Simulation summary

crystal, case, theory, remark, IR band intensity per simulation cell (electric field along the surface normal) [km/mol]
α-cristobalite SiO2(101) with 4.9 single silanols per nm², "band of the bend of OH bonded to Si (mixed with the Si-O stretch of OH bonded to Si; motion of the slab's own bonds; 2 modes per cell) at the reacting site before the step O-H* + Mo(NMe2)4 → O-Mo(NMe2)3* + HNMe2, 1.6 nm² cell", rev-vdW-DF2, not checked against measurements, 15
H-passivated Si(100)-2×1 surface made up of H–Si–Si–H dimers, "band of the C-C stretch of CH2 bonded to C and Si (mixed with the C-C stretch of CH3 bonded to C; rock of CH3 bonded to C; the lower in wavenumber of 2 such; one mode per cell) at the reacting site after the step Si-H* + Si(nPr)Cl3 → Si-Si(nPr)Cl2* + HCl, A_cell = 1.2 nm²", rev-vdW-DF2, not checked against measurements; the product may have lower forms, 0.4